At the TASK level, a regular Si-Si bond with added N near the interface of nitrided SiO2 on Si(001) (1.2 Å into the Si from interface 1) (remark: one site in one model; shallow levels aren't counted) shows a stable charge with the Fermi level at the VBM of Si of 0.00 e and a stable charge with the Fermi level at the CBM of Si of -1 e.